compound	space group	case	theory	remark	result
Fe2InB2	Cmmm	-	GGA-PBEsol	not the ground state	lowest zone-center optical phonon frequency (negative if imaginary) 95.38 cm-1
orthorhombic Ba4Pt2ZnCuSb4	No. 44	-3% uniaxial strain along [001], other dimensions held	r²SCAN+D3(BJ)-ATM	-	N(E) within ~0.4 eV of EF 0.231 states/eV per atom; strain-induced change in total energy 10.42 meV/atom; uniaxial stress (+ tensile, − compressive) -3.887 GPa